Calculated properties

According to ωB97M-V//PBE0-D3(BJ), the gas-phase reaction SiMe3(tBu) → SiHMe3 + Me2C=CH2 (remark: not checked against measurements) has a reaction enthalpy at 298 K of 105.6 kJ/mol, a Gibbs energy of reaction at 298 K and 1 bar of 53 kJ/mol, a Gibbs energy of reaction at 500 K and 1 bar of 16 kJ/mol and a Gibbs energy of reaction at 700 K and 1 bar of -20 kJ/mol. At the r2SCAN+rVV10 level, a top Ca atom (originally bonded to 5 O) on bare CaO(100) (1.37 nm² cell) shows a Bader charge of the Ca atom of 1.54 e and a length of the Ca atom's shortest bond to the surface of 2.35 Å. According to r²SCAN, O-segregated Cu(111)/3C-SiC(-1-1-1) coincidence interface, C-terminated (Γ = 1/0.72 atoms/nm², 13:9 interface supercell, twisted by 13.9°, SiC lattice strained -1.4% and -1.4%) (remark: not checked against measurements; an idealized interface, with no sites tried inside the SiC; includes a transfer of charge that parted faces wouldn't have) has a free-surface segregation energy from an interstitial site in bulk Cu (negative if bound) (solute on the SiC fracture surface) of -1.23 eV. According to ωB97M-V//ωB97X-D3(BJ), the gas-phase dissociation WCl5(NEtMe)⁻ → WCl5 + NEtMe⁻ (remark: not checked against measurements; far from the other functionals) has a dissociation energy at 0 K of 5.27 eV.